Computed values

## bixbyite-type In2O3(111) with 3.4 HBr per nm² adsorbed on the clean surface, 1.78 nm² cell
r2SCAN+rVV10 results
remark: from a provisional projection
⟨ICOHP⟩ of H–O bonds, added H bound to 1 O: -8.86 eV
ICOBI_avg (H–O) for added H with 1 H–O bonds: 0.74